Computed values

(10-10)-oriented omega-titanium surface, 18.5 Å thick by PBEsol => density of states within about 0.2 eV of the Fermi level 1.153 states/eV per atom